Computed values

Calculations on Cs2AuAs (Cmcm) (+1.5% biaxial strain in the (001) plane) with r2SCAN (remark: without LO-TO splitting) yield an ω_max(Γ) of 198 cm-1.
Calculations on Fr2AgAsCl6 (Fm-3m) (-1.2% biaxial strain in the (001) plane) with PBEsol (remark: without LO-TO splitting) yield an ω_max(Γ) of 266 cm-1.
With MACE-MPA-0 (machine-learned potential), we obtain for HfTiO (P3m1) (remark: without LO-TO splitting) an ω_max(Γ) of 358 cm-1.
With PET-OMat-S (machine-learned potential), we obtain for Mn2CoZn (P4mm) (remark: without LO-TO splitting) an ω_max(Γ) of 250 cm-1.